Q: What does PET-MAD-S 1.6 (machine-learned potential) give for RuPt2Al3 (P4/mmm, No. 123)?
A: The average volume per atom is 14.0 Å^3/atom.

Task: estimate the EAM (force field) result for CoPt8 (I4/mmm, No. 139).
Answer: bulk modulus K 288 GPa

Task: estimate the optB86b-vdW result for ScPdCuGe2 (I-4m2) (-1.2% biaxial strain in the (001) plane).
Answer: D(E) averaged from about 0.2 eV below to about 0.2 eV above EF 0.378 states/eV per atom, total energy per atom referenced to zero strain 2.071 meV atom⁻¹ and average in-plane normal stress (+ tensile, − compressive) -1.733 GPa

Q: What does hybrid DFT (HSE06) give for TiTaAl (P6_3/mmc, No. 194)?
A: The calculated band-gap energy is 0.00 eV.

Q: What does hybrid DFT (HSE06) give for Sc2TaTi3Fe6 (I4mm)?
A: The calculated band-gap energy is 0.00 eV.

Q: What does PET-OMat-S (machine-learned potential) give for CaPt3Al2 (P6/mmm, No. 191)?
A: The VRH shear modulus G is 71.80 GPa, the Young's modulus (Voigt–Reuss–Hill average) is 181.6 GPa, the elastic constant C11 is 218.7 GPa, the elastic constant C12 is 61.12 GPa, the elastic constant C13 is 85.38 GPa and the elastic constant C33 is 268.7 GPa.

Task: estimate the hybrid DFT (HSE06) result for BaZrN2O8 (P-3m1, No. 164).
Answer: E_f -1.29 eV/atom

Task: estimate the DFT (PBEsol) result for B5N4P (I-4, No. 82).
Answer: wavenumber of the lowest-lying optical phonon at the Brillouin zone centre (negative if imaginary) 496.1 cm^-1, average high-frequency dielectric constant 5.835, κl,avg (300 K) 207.3 W/(m·K), phonon thermal conductivity perpendicular to the c-axis at room temperature 203.8 W/(m·K), c-axis lattice thermal conductivity at room temperature 214.2 W/(m·K) and isotopically pure lattice thermal conductivity κ_pure at room temperature, averaged over x, y and z 238.3 W/(m·K)

Task: estimate the PET-OMat-S (machine-learned potential) result for Ti2PtAl3 (R-3m).
Answer: average volume per atom 15.9 Å^3/atom

Task: estimate the DFT (r2SCAN) result for RhVO4 (I4_1md, No. 109) (cell parameters taken from RhTaO4).
Answer: mean NN distance 1.891 Å and mean V-site bond distance (CN = 6) 1.954 Å

Task: estimate the DFT (LDA) result for ZrS2 (Pbca, No. 61).
Answer: average volume per atom 18.8 Å^3/atom

Q: What does r2SCAN+rVV10 give for In6NP4As (R3, No. 146) (+2% biaxial strain parallel to (0001))?
A: The total energy per atom referenced to zero strain is 8.802 meV atom⁻¹ and the average in-plane normal stress (+ tensile, − compressive) is 2.852 GPa.

Task: estimate the DFT (PBEsol) result for RbMgSb (P4/nmm, No. 129) (P = 1 GPa) (remark: without LO-TO splitting).
Answer: ω_max(Γ) 265 cm^-1

Task: estimate the r2SCAN+SOC result for RhIr2Al4 (R-3m) (on the lattice of RhCo2Al4).
Answer: D(E) averaged from about 0.2 eV below to about 0.2 eV above EF 0.358 states/eV per atom

Q: What does DFT (r2SCAN) give for BaLaCu2As2 (P-3m1)?
A: The room-temperature resistivity is 98.9 μΩ-cm.

Q: What does RPA@r2SCAN give for Sr2AsCl (R-3m, No. 166)?
A: The E_f is -1.90 eV/atom.